DFT results

rutile TiO2 with 3 Ti replaced by V and 1 by Li in a supercell of 16 formula units, configuration: lowest energy found, geometry: stress-free, space group: P1, axes: ideal rutile with a ≤ b, single domain, 0 K, fixed strain | DFT-PBEsol (remark: the same calculation in r2SCAN+rVV10 missed its lab check; functionals disagree on whether it's polar; the cell is polar, so this may be a frozen ferroelectric's response; undoped rutile TiO2 comes out much too soft) | mean static relative permittivity: 158 | static relative permittivity along the a axis: 139 | total (electronic + ionic) dielectric constant along b: 150 | εc(0): 186
hydroxylated α-cristobalite SiO2(101) (single silanols, 4.9 OH/nm²), reaction Y-O-H* + TiCl4 → Y-O-TiCl3* + HCl (next cycle's ligand exchange; following O-H* + YCp3 → O-Y(C5H5)2* + CpH and then O-Y(C5H5)2* + H2O → O-Y(C5H5)(OH)* + CpH and then O-Y(C5H5)(OH)* + H2O → O-Y(OH)2* + CpH; the grafted Y is bonded to three O and one OH of the surface), cell area 1.63 nm² | transition-state theory on HSE06-D3(BJ)//r2SCAN+rVV10 (remark: r2SCAN+rVV10 missed its lab check on barriers; a surface group had already gained or lost an atom, unlike in the equation; the products lie above the transition state; the starting fragment isn't quite the equation's) | base-10 logarithm of the forward reaction rate constant (s⁻¹) from the adsorbed complex at 100 °C: 2.8 | base-10 logarithm of the forward reaction rate constant (s⁻¹) from the adsorbed complex at 200 °C: 4.9 | base-10 logarithm of the forward reaction rate constant (s⁻¹) from the adsorbed complex at 300 °C: 6.3 | base-10 logarithm of the forward reaction rate constant (s⁻¹) from the adsorbed complex at 400 °C: 7.3
aqueous-phase rupture of the Si–O linkage by the HF2⁻ ion in titanium silicate modeled as the cluster SiF3-OTi(OH)3, 3 additional explicit water molecules, 1 M etchant, associative pathway, not the lowest path found | PBE0-D3(BJ)/SMD//B3LYP-D4 (remark: this method missed its lab check; the metal has fewer neighbors than in many solids, so may react far more easily than its film; the metal may hold too few waters; forms with a further bridge, which can be much lower, were left out) | largest free energy barrier at 25 °C measured from the reactants or any preceding minimum: 61.8 kJ/mol
hydroxylated monoclinic HfO2(-111) surface (terminal OH 2.3 nm⁻², bridging OH 2.3 nm⁻²) after OH-to-F substitution of 3.1 nm⁻², recoil ejection of HfF from the surface, outward-normal kick to the whole HfF group incl. shared ligands, 6 Hf-O and 1 F-Hf bonds to the surface, Hf 2.66 Å below the highest atom, 1.31 nm² cell, 0 K, one trajectory, 22.49 eV recoil, departing fragment = kicked atoms plus ligands that stayed on them, minus any that broke away | r2SCAN molecular dynamics (remark: may be off, as the trajectory didn't conserve energy well) | M_frag (atomic spheres) at 100.3 fs: 0.00 Bohr magnetons | M_frag (atomic spheres) at 121.3 fs: 0.00 Bohr magnetons | M_frag (atomic spheres) at 145.3 fs: 0.00 Bohr magnetons | M_frag (atomic spheres) at 173.8 fs: 0.00 Bohr magnetons | M_frag (atomic spheres) at 200.8 fs: 0.00 Bohr magnetons | M_frag (atomic spheres) at 229.3 fs: 0.00 Bohr magnetons
Ge(100)-(2×1), with one H on each dimer atom, etch step (*Ge)2(*GeH)GeH + NF2(g) → (*Ge)2(*GeH)Ge• + NHF2(g) (NF2• taking H), 1.28 nm² cell | transition-state theory on HSE06-D3(BJ)//r2SCAN+rVV10 with a ωB97M-V cluster correction (remark: r2SCAN+rVV10 missed its lab check on barriers; semilocal DFT tends to lower or remove radicals' barriers) | log10 reaction rate (s⁻¹ per free site, from gas, 1 Torr, 25 °C): -4.4 | log10 reaction rate (s⁻¹ per free site, from gas, 1 Torr, 250 °C): -1.4 | log10 reaction rate (s⁻¹ per free site, from gas, 1 Torr, 600 °C): 0.4 | log10 k (k in s⁻¹, reaction from the adsorbed state, 25 °C): 3.8
an As vacancy with added 2 F near the interface of Al2O3 on As-terminated In0.5Ga0.5As(001), 1.1 Å into the In0.5Ga0.5As from interface 1, the upper As-terminated (001) face of In0.5Ga0.5As against Al2O3 | HISS (remark: one site in one model; not checked against measurements) | total binding energy with respect to 2 isolated F atoms (positive = stable), with the charge state held at +1: 11.26 eV | total binding energy with respect to 2 isolated F atoms (positive = stable), with the charge state held at 0: 11.21 eV | total binding energy with respect to 2 isolated F atoms (positive = stable), with the charge state held at -1: 11.64 eV | Eb relative to 2 isolated F atoms (Eb > 0 if bound), EF at the valence band maximum of In0.5Ga0.5As: 10.48 eV | binding energy of 2 F atoms with respect to free atoms, positive for bound, Fermi level at the middle of the In0.5Ga0.5As band gap: 11.26 eV | Eb(2 F), free-atom reference, positive if bound, EF at EC(In0.5Ga0.5As): 11.26 eV
ordered inverse spinel Zn2SnO4 (No. 91), Re on the Zn site (Re_Zn), Wyckoff 4a site, 6-fold coordinated by O, mean neighbour distance 2.13 Å | DD-RSH-CAM (remark: spin-orbit coupling matters here, and is left out; less sure for a partly filled d or f shell; an unsure finite-size correction; the carriers may be the host's own; a charge may not be stable; the host's gap may be too wide) | charge-state transition level (+5/+4) referenced to the VBM: 0.40 eV | charge-state transition level (+5/+4) under the CBM: 4.38 eV
boron-doped R3m InGaZnO4 with a dopant concentration of 3.1×10²¹ cm⁻³ (25% of the zinc sites), gallium and zinc occupying different crystal layers, neutral dopant superlattice, r2SCAN cell parameters of the undoped host, site symmetry m (Cs), SOC excluded | HSE06 on r2SCAN geometries (remark: this method missed its lab check; the host is distorted throughout the cell; another form is close in energy, and other methods may prefer it) | increase in the optical gap ΔEg,opt (undoped host, rigid bands, equal electron density): 2.012 eV | rigid-band conductivity effective mass of the pure host at the same free-electron density: 0.637 m_e | unscreened free-carrier plasma energy from rigid filling of the undoped host's conduction bands to the same electron concentration: 2.58 eV